AFQMC gives KBiSTe in R3m a cohesive energy of 3.015 eV/atom. AFQMC predicts that chalcopyrite MgSiN₂ has a cohesive energy of 5.336 eV/atom. AFQMC gives RbSiH₃ in P2₁/m a cohesive energy of 2.712 eV/atom. AFQMC predicts that Ca₂GeSiN₄ in I-4 has a cohesive energy of 5.068 eV/atom.